Computed values

rhombohedral ZnO (11$\bar{2}$0) in R3m, #160, 9.7 Å slab by GAM => ionization potential 6.0 eV [lab value: ZnO (P63mc): ionisation energy = 7.82 eV (photothreshold)]
ScInS$_{2}$, (11-20) film, about 7 Å thick, orientation given in the ordered crystal's axes, with selenium in place of the outermost sulfur by GGA-PBEsol => ionization potential 4.7 eV